First-principles data

LDA predicts that orthorhombic GeSi$_{4}$Sn (Imm2) (remark: doubtful: the gap is so narrow that the bands may be inverted) has a directionally averaged hole effective mass (harmonic mean) of 0.155 m_e. r²SCAN predicts that rhombohedral LaNbO$_{6}$PbZn (R3) has a directionally averaged hole effective mass (harmonic mean) of 2.126 m_e, a VRH shear modulus G of 48.82 GPa, a Hill-averaged Young's modulus of 129.0 GPa, a Poisson's ratio (Hill) of 0.321 and a longitudinal sound speed in the polycrystalline material of 4.930 km/s. rev-vdW-DF2 predicts that orthorhombic SSeSr (Cmcm) has a directionally averaged hole effective mass (harmonic mean) of 0.572 m_e. GGA-PBEsol gives LiScSTe (Cc) (remark: doubtful) a directionally averaged hole effective mass (harmonic mean) of 2.648 m_e.